Simulation summary

1. RhGa2In [I-4m2, no. 119]: LDA ΔH_f -0.12 eV per atom
2. Cu2CdSiSe4 [I-42m]: GGA-PBEsol ΔH_f -0.36 eV per atom
3. CuCd2AlS4 [I-4, no. 82]: r²SCAN ΔH_f -0.90 eV per atom
4. NaSrTeI [R3m, no. 160]: GGA-PBEsol ΔH_f -1.50 eV per atom
5. Cd5HgS4Se2 [P-3m1, no. 164]: PET-OMAD-S (machine-learned potential) ΔH_f -0.43 eV per atom
6. pentacopper silicide (Cu5Si) [P-62m, no. 189]: LDA (remark: doubtful: it includes the strain energy of another functional's geometry) ΔH_f -0.08 eV per atom
7. In3GaAsPSb2 [Cm, no. 8]: r²SCAN ΔH_f -0.29 eV per atom
8. CoMn7 [Fm-3m, no. 225]: BLYP (remark: doubtful: it includes the strain energy of another functional's geometry) ΔH_f 0.12 eV per atom
9. NaAlH2 [Cmcm, no. 63]: GGA-PBEsol ΔH_f -0.10 eV per atom
10. Sc3BrCl2I6 [Cm]: vdW-DF3-opt2 ΔH_f -1.59 eV per atom
11. FrScS2 [P63/mmc, no. 194]: GGA-PBEsol ΔH_f -1.71 eV per atom
12. ZrTiCu [P4/nmm, no. 129]: r²SCAN ΔH_f -0.12 eV per atom